Calculated properties

At the HSE06 level, the (11-20) face of CuNi2Co (space group R-3m) (4.9 Å thick film) (remark: doubtful: the run may have ended in a false, metastable or unconverged electronic or spin state) shows a N(E) within ~0.2 eV of EF of 0.276 states/eV per atom, a spin polarization ratio near the Fermi energy of 20.56 % and a maximum site-projected spin moment of 2.280 μB.

At the HSE06 level, a (110)-oriented film of Zr3Te (thickness: approx. 10 Å) shows a N(E) within ~0.2 eV of EF of 0.730 states/eV per atom.

According to HSE06, a (10-11)-oriented film of Ga2InAu4 (ca. 11 Å thick, in the ordered crystal's own setting, outermost Ga sites occupied by Si) has a N(E) within ~0.2 eV of EF of 0.266 states/eV per atom.

According to r²SCAN+D3(BJ), Al5Rh4Nb (space group P4/mmm) has a N(E) within ~0.2 eV of EF of 0.290 states/eV per atom.

At the r2SCAN level, the (101) face of Zn2Ag4Ca (space group I4/mmm) (12.5 Å thick film) shows a N(E) within ~0.2 eV of EF of 0.298 states/eV per atom.

At the BEEF-vdW level, the (110) surface of Ba2Mg3Pt2 (space group C2/m) (4.0 Å film) shows a N(E) within ~0.2 eV of EF of 0.637 states/eV per atom.

At the r2SCAN level, Cr2MoNbC2 (space group P4mm) shows a N(E) within ~0.2 eV of EF of 0.652 states/eV per atom.

According to HSE06, the (110) face of AlZnCuPd (space group P4mm) (12.9 Å thick film) (remark: doubtful) has a N(E) within ~0.2 eV of EF of 0.257 states/eV per atom.

At the r2SCAN level, the (110) face of Ga2Zn4Y (space group Cmmm) (3.9 Å thick film) shows a N(E) within ~0.2 eV of EF of 0.586 states/eV per atom.

According to HSE06, a (11-20)-oriented film of PdSe2 (palladium diselenide) (thickness: approx. 8 Å) has a N(E) within ~0.2 eV of EF of 0.345 states/eV per atom.

At the PBEsol level, a (010)-oriented film of Ga6NiCo5 (~12 Å slab cut parallel to {110} of the cubic parent structure, with Rh occupying the outermost Co sites) shows a N(E) within ~0.2 eV of EF of 0.458 states/eV per atom.

According to r²SCAN-L, Ni8Mo (space group I4/mmm) has a N(E) within ~0.2 eV of EF of 1.252 states/eV per atom.

At the LDA level, the (010) surface of Hf2ZrTiN4 (space group C2/m) (4.7 Å film) shows a N(E) within ~0.2 eV of EF of 0.667 states/eV per atom.

According to PBEsol, the (10-11) face of Al6PtLa2Si4 (space group R-3m) (7.2 Å thick film) has a N(E) within ~0.2 eV of EF of 0.349 states/eV per atom.

According to r²SCAN+SOC, the (110) surface of Ti2PdCu2 (space group P4/nmm) (9.0 Å film) has a N(E) within ~0.2 eV of EF of 0.649 states/eV per atom.

According to AM05, the (10-10) face of Zn3ZrY2 (space group P-3m1) (4.2 Å thick film) has a N(E) within ~0.2 eV of EF of 1.200 states/eV per atom.